fluorinated α-Al2O3(0001), with 10.2 F per nm², reaction Al(OH)2* + F* + H2O(g) → Al(OH)3* + HF(g) at a top Al atom (originally bonded to 3 F and 3 O), in a rebuilt form of the surface, 1.37 nm² cell
functional: RPBE//r2SCAN+rVV10
remark: not checked against measurements; a state may be metastable; the surface has many rebuilt forms, and lower ones may exist
reaction energy of ligand uptake: 0.15 eV

fluorinated monoclinic HfO2(-111), with 18.3 F per nm², reaction HfH2* + F* + SiH4(g) → HfH3* + SiH3F(g) at a top Hf atom (originally bonded to 6 F; already out on the surface, 6.3 Å from its lattice site), in a rebuilt form of the surface, 1.31 nm² cell
functional: ωB97M-V//r2SCAN+rVV10
remark: not checked against measurements; includes a rearrangement of the surface; the surface has many rebuilt forms, and lower ones may exist; the surface is metastable, as it has a lower form
reaction energy of ligand uptake: 0.63 eV

6-fold site of α-AlF$_{3}$(01$\bar{1}$2), reaction Al(acac)2* + F* + Hacac(g) → Al(acac)3* + HF(g) at a top Al atom (originally bonded to 6 F), 1.92 nm² supercell
functional: rev-vdW-DF2//r2SCAN+rVV10
remark: not checked against measurements; a state may be metastable; crowded by its periodic images
reaction energy of ligand uptake: 0.83 eV